At the DFT (PBEsol) level, CuPtTi in P-6m2 shows a density of states N(E) averaged over approximately E_F ± 0.2 eV of 0.953 states/eV per atom, a Fermi velocity averaged over the Fermi surface of 4.099 10⁵ m/s, a modulus of rigidity (Hill average) of 38.97 GPa, an E_VRH of 109.7 GPa, a C11 of 294.7 GPa and a C12 of 222.4 GPa. According to DFT (r2SCAN), RhV in Cmmm (biaxially strained by +4.5% in the (100) plane, cell otherwise fixed) has a density of states N(E) averaged over approximately E_F ± 0.2 eV of 0.543 states/eV per atom, a Fermi velocity averaged over the Fermi surface of 2.972 10⁵ m/s, a strain energy per atom of 81.80 meV atom⁻¹ and a direction-averaged in-plane stress σ_ip (positive for tension) of 19.55 GPa.